- KLiNb$_{2}$O$_{6}$ (space group R3, #146): HSE06 (remark: doubtful: the cell and its end members may not have kept one structure) energy of mixing from LiNbO3 and KNbO3 in the R3c structure 49.22 meV/atom